Computed values

## amorphous Si3N4 with surface densities of 4.3 NH2 and 4.3 NH per nm², reaction [C5H7O2]* + Hf(NMe2)4 → NMe2* + [C5H7O2]Hf(NMe2)3 (Hf(NMe2)4 = tetrakis(dimethylamido)hafnium) at a full inhibitor layer of acetylacetone (enol) (bound by Hacac + NH2* → C5H7O2* + NH3; 3.4 per nm²), less one molecule per cell,, 1.16 nm² periodic slab model
r2SCAN+rVV10 results
remark: not checked against measurements; from a constrained structure, not a true saddle; its edge-sharing tetrahedra may be unusually reactive; one patch of a glass that a learned potential made; the slab has a lower form
ΔE‡ relative to the separated reactants: 2.94 eV
activation barrier from the adsorbed state: 4.01 eV

## bare molybdenum(110), reaction Mo(cht)(CO)3 → Mo(cht)(CO)3* (between the inhibitors; Mo(cht)(CO)3 = tricarbonyl(cycloheptatriene)molybdenum) at a full inhibitor layer of trimethoxy(propyl)silane (bound by Si(nPr)(OMe)3 → SiC5H13O2* + CH2O* + ½ H2; 2.0 per nm²), 1.54 nm² periodic slab model
r2SCAN+rVV10 results
remark: not checked against measurements; the inhibitors move aside, over an unknown barrier; the top may be a constrained point on the way into the layer
ΔE‡ relative to the separated reactants: 0.08 eV
activation barrier from the adsorbed state: 0.86 eV